Within PBE, PbSnSeTe (space group R3m, #160) (remark: doubtful: the gap is so narrow that the bands may be crossed or inverted) is found to have a calculated E_g of 0.13 eV. In the lab, Mo3InTe3 (P63/m) shows a = 9.381 Å. Mo3InTe3 (space group P6_3/m, #176) was studied in LDA, where its cell parameter a equals 9.215 angstrom, its lattice parameter c equals 4.534 angstrom, its mass density equals 7.823 g/cm³ and its mean nearest-neighbour distance equals 2.804 angstrom. Ba2TiTaO6 (space group P4/mmm) was studied in revPBE, where its mean atomic volume equals 13.9 Å^3/atom. Within PET-OMat-S (machine-learned potential), AuCuSn2 (space group P-6m2, #187) (-1% uniaxial strain along [1-100]) is found to have a mean atomic volume of 21.5 Å^3/atom. Within GFN1-xTB (tight binding), rutile (TiO2) (-2% biaxial strain in the (001) plane) is found to have a lowest optical phonon frequency at Γ (imaginary shown as negative) of -184.6 cm-1. Hg4SSeTe2 (space group P-42m) was studied in Stillinger-Weber (force field), where its lowest optical phonon frequency at Γ (imaginary shown as negative) equals 53.60 cm-1. An atomically thin sheet of MoSeTe (+1.5% uniaxial strain in its plane, at right angles to a shortest lattice vector) was studied in PBEsol (remark: doubtful), where its CBM depth below vacuum equals 4.27 eV. delta-MoN (space group P6_3mc, #186) (+1% biaxial strain in the (0001) plane) was studied in PBE+rVV10L (remark: doubtful: the average over energy may be far from the value at the Fermi level itself, and can even change the other way), where its mean density of states in a window of roughly ±0.4 eV centred on E_F equals 0.400 states/eV per atom. Te-I (+2.4% uniaxial strain along [1-100]) was studied in PBEsol, where its average transverse strain equals -0.608 %. Within mBJ, ordered HfSn0.5Si0.5O4 (space group Cmm2, #35) (-1.5% biaxial strain in the (010) plane) is found to have a harmonic mean of the directional hole effective masses of 2.463 m0. Within Stillinger-Weber (force field), ordered ZnSe0.5Te0.5 (space group P3m1, #156) (+0.75% biaxial strain in the (11-20) plane) (remark: without LO-TO splitting) is found to have an ω_max(Γ) of 312 cm-1. Within PET-OMat-S+D3(BJ) (machine-learned potential), HfCl4 (space group P2/c, #13) (+0.75% biaxial strain in the (001) plane) is found to have a strain energy of 0.196 meV atom⁻¹ and a mean in-plane stress σ_∥ (positive = tensile) of 0.138 GPa. In the lab, ZnTa2O6 (Pbcn) shows a band gap of 4.36 eV. Within GW (G₀W₀@PBEsol), ZnTa2O6 (space group C2/m, #12) is found to have a calculated smallest valence-to-conduction band gap at the same k-point of 5.907 eV. Within rev-vdW-DF2, ordered W0.5Mo0.5Te2 (space group P-3m1, #164) (-1.5% biaxial strain in the (0001) plane) is found to have a cell parameter a of 3.482 angstrom, a lattice parameter c of 28.39 angstrom, a mass density of 8.804 g/cm³, a mean nearest-neighbour distance of 2.725 angstrom, a distance from tungsten to the closest atom in its first coordination shell of 2.728 angstrom and a longest center-to-vertex distance in the W coordination polyhedron of 2.728 angstrom. TaNb2N3 (space group Immm, #71) (at 2 GPa) was studied in PBE, where its mean density of states in a window of roughly ±0.2 eV centred on E_F equals 0.457 states/eV per atom. ZrSi2O6 (space group C222) was studied in PBE, where its electron band mass equals 0.64 m0. ordered CdPbS1.5Se0.5 (space group P3m1, #156) was studied in PBEsol, where its formation energy equals -0.45 eV per atom. Within PBEsol, ScTaO4 (space group Cmmm, #65) is found to have a harmonic mean of the directional hole effective masses of 2.125 m0, a Voigt–Reuss–Hill shear modulus of 95.19 GPa and a Hill-averaged Young's modulus of 247.0 GPa. ordered In0.5Ga0.25Al0.25N (space group Cm, #8) was studied in PET-OMat-S (machine-learned potential), where its mean atomic volume equals 13.5 Å^3/atom. Within LDA, ordered InP0.25Sb0.75 (space group P-4m2, #115) is found to have a lowest optical phonon frequency at Γ (imaginary shown as negative) of 35.25 cm-1. Within SevenNet-0 (machine-learned potential), ordered Mg0.5Zn0.5Se (space group P3m1, #156) is found to have a Voigt–Reuss–Hill shear modulus of 18.55 GPa, a Hill-averaged Young's modulus of 49.52 GPa, an elastic constant C11 of 75.12 GPa, an elastic constant C12 of 39.64 GPa, an elastic constant C13 of 32.45 GPa and an elastic constant C33 of 90.88 GPa. α-LiAlO2 (space group R-3m, #166) was studied in GW (G₀W₀@PBEsol), where its calculated E_g equals 8.95 eV. Within EAM (force field), Ta2W2Mo3 (space group C2/m) (-2.4% biaxial strain in the (001) plane) is found to have a strain energy of 26.28 meV atom⁻¹ and a mean in-plane stress σ_∥ (positive = tensile) of -10.87 GPa. YRu2RhSi2 (space group Cmmm) was studied in PET-OMat-S (machine-learned potential), where its mean atomic volume equals 16.2 Å^3/atom.